Task: estimate the r2SCAN+rVV10 result for an Al atom (in C3H7AlO; bonded to O, and to 3 O of the surface) of the adsorbed product of the step O-H* + O-AlMe(OiPr)* → (O)2Al(OiPr)* + CH4 (earlier: AlMe2(OiPr) monomer binds at O-H and loses Me as CH4) on hydroxylated alpha-phase Al₂O₃ (0001) with 15.3 × 10¹⁴ bridging OH groups per cm² (θ = 0.73 nm⁻²) (remark: the product may have lower forms).
Answer: perpendicular height above the outermost heavy atom of the adsorbate-free substrate 0.7 angstrom

Task: estimate the r2SCAN+rVV10 result for a Cl atom (bonded to Ta; Cl-Ta 2.31 Å; one of 2 alike) of intact adsorbed TaCl5 on clean monoclinic ZrO₂(1̄11) surface (θ = 0.75 nm⁻²).
Answer: perpendicular height above the outermost heavy atom of the adsorbate-free substrate 2.3 angstrom

Task: estimate the r2SCAN+rVV10 result for a Zr atom (in C9H24N3Zr; bonded to 3 N, H and C, and to 2 O of the surface) of reacted Zr(NEtMe)4 (split into C9H24N3Zr (on Mo and O) and C3H8N (on Mo)) on Mo(110), with half a layer of O in threefold hollows (2×1) (coverage 0.55 per nm²) (remark: other products may be lower).
Answer: perpendicular height above the outermost heavy atom of the adsorbate-free substrate 1.6 angstrom

Q: What does r2SCAN+rVV10 give for an F atom (in F4Mo; bonded to Mo; F-Mo 1.82 Å) of reacted MoF6 (split into F3Mo (on N) and 3 × F (on Si)) on bare β-Si3N4(0001) (coverage 0.67 per nm²) (remark: the surface is metastable, as it has a lower form; other products may be lower)?
A: The perpendicular height above the outermost heavy atom of the adsorbate-free substrate is 3.7 angstrom.

Q: What does r2SCAN+rVV10 give for an F atom (in F3S; bonded to S; F-S 1.60 Å) of reacted SF6 (split into F3S (on Ge), F (on Ge) and 2 × F (on Si)) on bare Si₀.₅Ge₀.₅(100) slab with surface dimers buckled in a p(2 × 2) pattern (θ = 0.82 nm⁻²) (remark: one random arrangement of the alloy; other products may be lower)?
A: The perpendicular height above the outermost heavy atom of the adsorbate-free substrate is 1.2 angstrom.

Q: What does r2SCAN+rVV10 give for an F atom (in C4F6; bonded to C, and to Ti of the surface; F-C 1.38 Å, F-surface Ti 2.46 Å) of reacted hexafluorobutadiene (rearranged) on bare anatase TiO2(101) (coverage 0.86 per nm²) (remark: other products may be lower)?
A: The perpendicular height above the outermost heavy atom of the adsorbate-free substrate is 1.4 angstrom.

Q: What does r2SCAN+rVV10 give for a Cl atom (bonded to Si; Cl-Si 2.03 Å) of intact adsorbed Si2Cl6 on bare, unpassivated (101̄0) GaN (θ = 1.01 nm⁻²) (remark: partly dissociated, with a bond stretched by over 18%; at best metastable, as a reacted form is lower)?
A: The perpendicular height above the outermost heavy atom of the adsorbate-free substrate is 4.9 angstrom.

Q: What does r2SCAN+rVV10 give for an F atom (bonded to 3 La of the surface; F-surface La 2.46 to 2.59 Å) of reacted XeF2 (split into Xe (on La) and 2 × F (on La)) on hexagonal La₂O₃ with a bare (0001) surface (θ = 0.83 nm⁻²) (remark: other products may be lower)?
A: The perpendicular height above the outermost heavy atom of the adsorbate-free substrate is 0.5 angstrom.

Q: What does r2SCAN+rVV10 give for a Ru atom (bonded to H and 6 C, and to 2 Si and Ni of the surface) of intact adsorbed RuCp2 on bare NiSi(010), in the setting Pnma, whose b is the shortest axis (coverage 0.89 per nm²) (remark: the thin slab distorts; the surface is metastable, as it has a lower form; partly dissociated, with a bond stretched by over 18%)?
A: The perpendicular height above the outermost heavy atom of the adsorbate-free substrate is 1.6 angstrom.

Q: What does r2SCAN+rVV10 give for a C atom (in C5H2F6O2; bonded to 3 F and C; C-F 1.33 to 1.36 Å, C-C 1.54 Å) of reacted hexafluoroacetylacetone (enol) (inserted into a surface Si-Si bond) on Si(100)-(2×1), with one F on each dimer atom (coverage 0.85 per nm²) (remark: other products may be lower)?
A: The perpendicular height above the outermost heavy atom of the adsorbate-free substrate is 1.1 angstrom.

Task: estimate the r2SCAN+rVV10 result for an F atom (in F4Mo; bonded to Mo; F-Mo 1.80 Å) of reacted MoF6 (split into F4Mo (on Hf and O) and 2 × F (on Hf)) on clean monoclinic HfO₂(001) surface (θ = 0.95 nm⁻²) (remark: the surface is metastable, as it has a lower form; other products may be lower).
Answer: perpendicular height above the outermost heavy atom of the adsorbate-free substrate 2.8 angstrom

Task: estimate the r2SCAN+rVV10 result for a Cl atom (bonded to W, and to Al of the surface; Cl-W 2.43 Å, Cl-surface Al 2.34 Å; one of 2 alike) of intact adsorbed WOCl4 on bare, unpassivated (110) NiAl (θ = 1.08 nm⁻²) (remark: partly dissociated, with a bond stretched by over 18%).
Answer: perpendicular height above the outermost heavy atom of the adsorbate-free substrate 2.4 angstrom

Q: What does r2SCAN+rVV10 give for a Cl atom (bonded to Mo, and to Pt of the surface; Cl-Mo 2.73 Å, Cl-surface Pt 2.34 Å) of intact adsorbed MoO2Cl2 on uncovered (111) face of platinum (θ = 0.94 nm⁻²) (remark: partly dissociated, with a bond stretched by over 18%)?
A: The perpendicular height above the outermost heavy atom of the adsorbate-free substrate is 2.4 angstrom.